First-principles data

We ran rev-vdW-DF2//r2SCAN+rVV10 on the reaction O-H* + MoO2Cl2 → O-MoO2Cl* + HCl at a full inhibitor layer of 2,2,6,6-tetramethyl-3,5-heptanedione (enol) (bound by Hthd + OH* → C11H19O2* + H2O; 1.4 per nm²) on amorphous SiO2 surface with an OH density of 4.1 nm⁻² (1.45 nm² surface unit cell) (remark: not checked against measurements; one patch of a glass that a learned potential made; the reference layer relaxed to a lower form; the slab has a lower form) and found that its TS energy relative to separated reactants is 0.38 eV, its Ea from the adsorbed state is 0.80 eV, its ΔEr for forming the adsorbed products from the non-interacting reactants is 0.05 eV and its E(separated products) − E(separated reactants) is 0.28 eV.
When monolayer MoS2 with an adsorbed Ti_2 cluster (adsorbed without reacting with the surface) is calculated with DFT-PBEsol (remark: the same calculation in r2SCAN+rVV10 missed its lab check; rests on an intact structure that is metastable against reacting with the surface), the energy of the heaped or upright form less the flat-lying form is 2.39 eV.